compound; symmetry; system; method; remark; result
amorphous SiO₂ surface with 4.1 OH groups per nm²; -; "band of the bend of OH bonded to Si (mixed with the Si-O stretch of OH bonded to Si; motion of the slab's own bonds; the lower in wavenumber of 2 such; one mode per cell) at the reacting site before the step O-H* + SiHCl3 → O-SiHCl2* + HCl, slab model with a cell area of 1.5 nm²"; r2SCAN+rVV10; "such values missed their lab check in r2SCAN+rVV10; one small patch, and a learned potential made the glass; less sure, as it couples to atoms that were held"; harmonic wavenumber 830 cm-1
SiH2F2 adsorbed on Si-terminated CoSi2(111); -; -; rev-vdW-DF2; -; "zero-point energy change on adsorption 0.02 eV; net Bader charge on the adsorbate -0.05 e; work function change on adsorption (one adsorbate per 1.12 nm²) 0.32 eV; highest harmonic wavenumber of the adsorbate 2214 cm-1"
NiSi; Pnma; Sn migration by the vacancy mechanism, on Si's site, paired with a vacancy of Si, axes b < a < c, rich limits set by the pure elements or spontaneous vacancies, ignoring other compounds; optB86b-vdW on r2SCAN geometries; "the same calculation in r2SCAN missed its lab check; an upper bound; diffusion in real samples may be far faster"; "activation energy of diffusion with equilibrium vacancies (Ni-rich) 1.93 eV; activation energy of diffusion with equilibrium vacancies (Si-rich) 2.91 eV"
Pt(111) clean surface; -; "reaction Ru(dmbd)(CO)3 → C9H9O3Ru* + H* (dissociative adsorption; dmbd = 2,3-dimethylbutadiene), 1.07 nm² simulation cell"; r2SCAN+rVV10; "not checked against measurements; its electronic state is in doubt"; "adsorption energy before reaction (negative if bound) -2.94 eV; reaction energy (from the separated reactants to the product) -2.83 eV"
Ga + Kr system (two neutral atoms in free space); -; lowest-energy state found, classical scattering from the repulsive branch, as a function of c.m. collision energy; scalar-relativistic ωB97M-V; not checked against measurements; "momentum-transfer cross section (at 100 eV) 4.18 Å²; momentum-transfer cross section (at 300 eV) 2.51 Å²; momentum-transfer cross section (at 1000 eV) 1.39 Å²; momentum-transfer cross section (at 3000 eV) 0.722 Å²"
hydroxylated anatase TiO2(001), with 4.7 terminal OH per nm², after adsorbing 6.2 HF per nm²; -; 1.28 nm² cell; HSE06//r2SCAN+rVV10; a rebuilt layer, which a real surface needn't reach; "highest occupied level of the slab's upper half (relative to vacuum) -8.13 eV; lowest unoccupied level of the slab's upper half (relative to vacuum) -4.33 eV"
cubic silicon carbide; F4̄3m; Cu interstitial at an extrinsic (111) SF, charge state +1; HSE06 on r2SCAN geometries; not checked against measurements; segregation energy (on the lowest site in or beside the fault, negative if bound, from the side of the polar fault on which the guest's energy is lower) 0.141 eV
acidic hydrolysis of SiH₂(SiH₃)–F (a cluster model for Si after halogen-based etching) at its Si–F bond by H₃O⁺ in water; -; explicit solvation by 3 further H2O, 1 mol dm⁻³ etchant, by an associative mechanism; ωB97M-V/SMD//B3LYP-D4; "this method missed its lab check; no saddle was found, so a constrained structure stands in for it; probably too high, as the hydronium must stay beside the bond"; Gibbs energy of the first transition state relative to the separated reactants (Si-O forms, 25 °C) 54.7 kJ/mol
amorphous InGaZnO4 (cooled at 270 K/ps); -; "O atom (bonded to 2 In and 1 Ga; 3.47 Å from the defect) at an O vacancy holding one H (charge -1; as H on metal; the missing O was bonded to 2 In and 2 Zn; nearest metals Zn at 1.9 Å, In at 2.0 Å, In at 2.5 Å, Zn at 2.8 Å and In at 3.5 Å)"; r²SCAN; "such values missed their lab check; a learned potential made the glass; metals trap two of the electrons, and in HSE06 such forms are almost never as stable as charge +1; includes a lasting rearrangement of the glass"; "quadrupole coupling C_Q of ¹⁷O 5.65 MHz; field-gradient asymmetry η 0.35"
zincblende aluminium phosphide; F4̄3m; P-site Sb (Sb_P), neutral charge state; r²SCAN; -; displacement of Sb from the lattice site 0.00 Å
Mo; Im-3m; interstitial Br, another low site, Br next to 8 Mo, 1.76 Å from the nearest ideal Mo site; RPBE on rescaled r2SCAN geometries; "not checked against measurements; the small cell strains the interstitial, raising its energy"; "relative energy (above r2SCAN's most stable site, which has Br next to 5 Mo, host Mo displaced off the lattice sites; without zero-point energy) 0.08 eV"
the Σ65 (970)[001] symmetric tilt grain boundary in bcc Ta; -; -; RPBE; "not checked against measurements; may depend on the cell's size"; work of separation 3.74 J/m²